DFT results

We ran G0W0+BSE on tetragonal AlH5Rb2 (P4/mmm, #123) and found that its exciton binding energy (lowest direct state) is 0.883 eV and its refractive index n at 589 nm with electron-hole interaction is 1.749.
When MgO3Ti (R-3) is measured, the refractive index is 2.19 (geikielite (hexagonal), mean index). When geikielite (MgO3Ti) is calculated with HSE06+BSE, the exciton binding energy (lowest direct state) is 0.923 eV, the optical gap (lowest bright exciton) is 4.361 eV and the refractive index n at 589 nm with electron-hole interaction is 2.237.